Simulation summary

## ilmenite-type magnesium metastannate (R-3, No. 148)
DFT-PBE results
remark: without LO-TO splitting
highest Γ-point phonon frequency: 597 cm-1

## ordered Sn1.5Ge0.5C (P63mc, No. 186)
PET-OMat-S (machine-learned potential) results
remark: without LO-TO splitting
highest Γ-point phonon frequency: 531 cm-1

## ordered CdSe0.5Te0.5 (R3m, No. 160), +2% biaxial strain in the (0001) plane, other dimensions held
revPBE+D3(BJ) results
remark: without LO-TO splitting
highest Γ-point phonon frequency: 172 cm-1

## half-Heusler ScPdSb (F-43m, No. 216)
DFT-PBEsol results
remark: without LO-TO splitting
highest Γ-point phonon frequency: 219 cm-1